DFT results

With r²SCAN + Boltzmann transport with a constant relaxation time, we obtain for tetragonal Nb4N3 (cell and coordinates from the r²SCAN meta-GGA) (remark: this method missed its lab check on Hall coefficients for a constant mean free path; a component's sign depends on the scattering that is assumed) a low-field Hall coefficient R0 for H ∥ a at T = 295 K of 0.308 ×10⁻¹⁰ m³/C, an initial slope dρ_H/dB of the ordinary Hall resistivity at 295 K for B ∥ c (negative if electron-like) of -0.690 ×10⁻¹⁰ m³/C and an ordinary Hall coefficient R0 in the weak-field limit at 295 K, averaged over directions (negative for electron-like carriers) of -0.025 ×10⁻¹⁰ m³/C.